Simulation summary

- germanium (Ge), In_Ge-N_Ge, lowest-energy configuration for each charge state: hybrid DFT (HSE06) change in formation energy at a hydrostatic volume change of -1.5% (charge 0) -115 meV, change in formation energy at a hydrostatic volume change of +1.5% (charge 0) 109 meV, change in formation energy at -2% biaxial strain in the (001) plane in the most favourable orientation (charge 0) -220 meV, change in formation energy at +2% biaxial strain in the (001) plane in the most favourable orientation (charge 0) 171 meV, change in formation energy at -1% strain under uniaxial stress along [110] in the most favourable orientation (charge 0) -55 meV, change in formation energy at +1% strain under uniaxial stress along [110] in the most favourable orientation (charge 0) 40 meV
- tetragonal tantalum (Ta) (space group P4_2/mnm, tetragonal), Cr_i diffusion: optB86b-vdW on r²SCAN geometries (remark: the same calculation in r2SCAN missed its lab check) energy of the highest saddle above the substitutional guest 3.49 eV
- gaseous SeI2, name: selenium diiodide: binary-encounter-Bethe (BEB) theory on G0W0 levels//ωB97X-D3(BJ) (remark: not checked against measurements) electron energy at the peak of the ionization cross section 53 eV
- a-In-Zn-O (cation ratio In:Zn = 2:1), In atom (with a share of the trapped electrons; neighbours O at 2.04, 2.19 and 2.51 Å; nearest metal In at 2.88 Å; 2.97 Å from the defect) at an O vacancy holding one H (charge -1; as H on metal; the missing O was bonded to 3 In; nearest metals In at 1.8 Å, In at 2.0 Å, In at 3.0 Å, In at 3.5 Å and Zn at 3.5 Å): DFT (r2SCAN) (remark: such values missed their lab check, which had only other elements; a learned potential made the glass; it may ionize in a larger cell; metals trap two of the electrons, and in HSE06 such forms are almost never as stable as charge +1; includes a lasting rearrangement of the glass) quadrupole coupling C_Q of ¹¹⁵In -493 MHz, field-gradient asymmetry η 0.82
- a-Zr2Al2O7, reaction Zr-O + NH3 → Zr-NH2 + H-O of one molecule with one Zr-O bond, single Zr–O bond (2.03 Å) chosen for low TS and product energies, attacked Zr with 7 O neighbours, leaving O with 1 Al and 2 Zr neighbours at angles of 104° and 129° to the bond: rev-vdW-DF2 on r²SCAN+rVV10 geometries (remark: barely checked against measurements; a learned potential made the glass; other bonds change too; probably about 0.2 eV too low, to judge by coupled cluster on molecules; the search is unsure in glasses with a metal; includes the molecule's move from another atom, where it may react more easily; the attacked bond doesn't fully break) activation barrier (from the molecule's lowest state beside the bond) 1.40 eV
- rearranged form of fluorinated wurtzite ZnO(10-10), with F, recoil ejection of O from the surface, one trajectory with 7.915 eV imparted along the outward normal to O lying 1.75 Å below the uppermost atom and held to the surface by 4 O-Zn bonds, 1.34 nm² surface cell at 0 K: r²SCAN molecular dynamics gain in potential energy (at 5.63 fs) 1.05 eV, gain in potential energy (at 11.93 fs) 2.97 eV, gain in potential energy (at 18.26 fs) 4.69 eV, gain in potential energy (at 27.92 fs) 5.71 eV, gain in potential energy (at 40.06 fs) 6.44 eV, gain in potential energy (at 55.95 fs) 6.78 eV
- gaseous W(GeH3O)(OH)Cl2: ωB97M-V//ωB97X-D3(BJ) ground-state spin multiplicity 3
- c-boron nitride, point defect Co_B, charge 0, spin 1, about Cs symmetry, nucleus: B with 4 N at 1.51 to 1.57 Å, 2.63 Å from the atom with the most spin: r²SCAN on HSE06 geometries (remark: in a test radical the isotropic part was over 25% off the all-electron value) isotropic ¹¹B hyperfine coupling a 0.54 MHz, axial ¹¹B hyperfine coupling b (A∥ = a + 2b) 1.05 MHz